First-principles data

crystal & theory & remark & energy of Co in the substitutional position above its ground-state configuration there [eV] & excess energy of the Co_Cu–V_Cu defect complex over the most favorable Co state there [eV] & energy of interstitial or interstitialcy Co above the most favourable Co configuration there [eV] \\
\hline
Co diffusion along the Σ11 (332)[1$\bar{1}$0] symmetric tilt grain boundary in fcc Cu & RPBE & the same calculation in r2SCAN missed its lab check & 0.00 & 0.52 & 0.76 \\